Calculated properties

* LiCuInAlTe4 in I-4: revPBE0 volume per atom 30.7 Å³ per atom
* monoclinic Pd₂NiTi₂ in Cm, No. 8: PET-OMat-S (machine-learned potential) volume per atom 14.7 Å³ per atom
* YMn2GeSi in I4mm: r2SCAN (remark: doubtful) volume per atom 16.4 Å³ per atom
* rhombohedral SnBaS₃ in R-3c, No. 167: MACE-MPA-0 (machine-learned potential) volume per atom 25.9 Å³ per atom